First-principles data

The reaction O-H* + Zr(OtBu)4 → O-Zr(OtBu)3* + tBuOH (first ligand exchange) on hydroxylated monoclinic ZrO₂(1̄11), with 4.5 bridging OH per nm² (calculated in a cell of 1.33 square nanometers) was studied in HSE06-D3(BJ)//r2SCAN+rVV10 (remark: r2SCAN+rVV10 missed its lab check on barriers), where its energy barrier relative to the adsorbed reactants equals 0.80 eV, its energy of the activated complex with the isolated reactants taken as zero equals -2.25 eV and its E_a,rev (from adsorbed products) equals 0.01 eV.